HZO (HfZrO₄) in Pc, No. 7, carbon atom occupying an oxygen lattice site (CO), polar orthorhombic phase, Hf and Zr in alternate (001) planes, charge +3, spin 1/2, on the O site with 2 Hf and 2 Zr at a mean 2.19 Å, about C1 symmetry, nucleus: O with 1 C at 1.39 Å, 2 Zr at 2.19 to 2.34 Å and 1 Hf at 2.25 Å, 1.39 Å from the atom with the most spin
functional: HSE
atomic p spin population ρp (PAW sphere): 0.051 electrons

wurtzite aluminum nitride in P6₃mc, No. 186, boron-vacancy pair (BAl–VAl), charge -2, spin 1/2, about C1 symmetry, nucleus: N with 1 B at 1.59 Å and 2 Al at 1.94 to 1.95 Å, with the most spin
functional: HSE
atomic p spin population ρp (PAW sphere): 0.530 electrons